First-principles data

When HgNa2GeTe4 (I-42m) is calculated with r2SCAN, the average volume per atom is 30.4 A^3/atom.
We ran an optimally tuned hybrid with spin-orbit coupling on chalcopyrite CaGeN2 and found that its calculated band gap is 4.34 eV.
When Al3IrSc3Si2(10-10) (P-62m) is calculated with r2SCAN, the work function is 3.45 eV.
We ran r2SCAN+U with independent particles and r2SCAN+U's gap, at long wavelengths on VMnCuO4 (Cmcm) and found that its Δn(ω→0) in the IPA is 0.291 and its independent-particle refractive index in the long-wavelength limit is 2.48.